DFT results

When an unsupported 6-cation-layer Hf0.5Zr0.5O2 (100) slab cleaved from the antipolar Pbca phase (hkl relative to a 10.0 Å × 5.2 Å × 5.1 Å cell, alternating Hf and Zr cation planes, each surface covered with 2 NH3 per 27 Å² cell) is calculated with r²SCAN+rVV10 (remark: not checked against measurements; the bare film is only metastable), the mean NH3 uptake energy per molecule, relative to the adsorbate-free film (negative if downhill) is -1.415 eV.
When a vacuum-separated HfO2 (001) slab containing 2 cation planes and constructed from the non-centrosymmetric orthorhombic structure (space group Pca2_1) (bulk polarization along c, 1×2 supercell, transfer of 1 O²⁻ per 52 Å² cell to the positive termination from the negative one, polarity assigned as cleaved) is calculated with r²SCAN on r²SCAN+rVV10 geometries (remark: not checked against measurements; the film left that phase as it relaxed, and what it became depends on the search; rough, as the bare film leaves this phase), the total-energy difference from the pristine slab per charge pair introduced at the surfaces (negative = stabilizing) is -0.808 eV.